DFT results

We ran r2SCAN+U on BaTi3(BO3)4 [C2] and found that its highest lattice vibrational frequency is 1442 cm^-1, its highest long-wavelength LO phonon frequency ωLO is 1442 cm^-1, its mean phonon frequency is 518 cm^-1, its TD derived from the average phonon frequency is 993 K, its widest phononic band gap is 138 cm^-1 and its zero-point energy correction is 96.3 meV/atom. When Ba3Sr3Sb2N2 [P6_3/mmc, #194] is calculated with r2SCAN+rVV10 (remark: has imaginary modes), the highest lattice vibrational frequency is 420 cm^-1. When Na2PtF6 (sodium hexafluoroplatinate) [P321, #150] is calculated with r2SCAN, the highest lattice vibrational frequency is 618 cm^-1, the highest long-wavelength LO phonon frequency ωLO is 618 cm^-1, the mean phonon frequency is 276 cm^-1, the TD derived from the average phonon frequency is 529 K, the widest phononic band gap is 228 cm^-1 and the zero-point energy correction is 51.2 meV/atom. When NaNbO3 (sodium niobate) [R3c, #161] is calculated with r2SCAN, the highest lattice vibrational frequency is 916 cm^-1, the mean phonon frequency is 337 cm^-1, the TD derived from the average phonon frequency is 646 K, the widest phononic band gap is 177 cm^-1, the zero-point energy correction is 62.7 meV/atom and the gravimetric heat capacity at constant volume (298 K) is 0.600 J/g·K. We ran r2SCAN on Ca12Be17O29 [F-43m] and found that its highest lattice vibrational frequency is 1102 cm^-1, its highest long-wavelength LO phonon frequency ωLO is 1099 cm^-1, its mean phonon frequency is 481 cm^-1, its TD derived from the average phonon frequency is 923 K, its widest phononic band gap is 49 cm^-1 and its zero-point energy correction is 89.5 meV/atom. When BaZrGeO5 [C2/c] is calculated with r2SCAN, the highest lattice vibrational frequency is 846 cm^-1. We ran r2SCAN+rVV10 on CdZnTe2 [I-42d] and found that its highest lattice vibrational frequency is 197 cm^-1, its highest long-wavelength LO phonon frequency ωLO is 197 cm^-1, its mean phonon frequency is 115 cm^-1, its TD derived from the average phonon frequency is 220 K, its widest phononic band gap is 11 cm^-1 and its zero-point energy correction is 21.3 meV/atom. We ran r2SCAN on lanarkite-type dilead molybdate and found that its highest lattice vibrational frequency is 917 cm^-1, its highest long-wavelength LO phonon frequency ωLO is 917 cm^-1, its mean phonon frequency is 296 cm^-1, its TD derived from the average phonon frequency is 567 K, its widest phononic band gap is 302 cm^-1 and its zero-point energy correction is 55.0 meV/atom.